{"compound": "2nd TS of Ga-As scission in GaAs wet etching (etchant HF, water solvent, cluster model Ga(OH)₂(H₂O)-AsH₂)", "system": "1 further explicit water, etchant at 1 mol/L, a path on which the metal first binds the new group; at this point: 3 H transfers", "method": "B3LYP-D4/C-PCM", "Ga-As distance (bond to the leaving group) [Å]": 2.442, "magnitude of the imaginary frequency [cm-1]": 1077}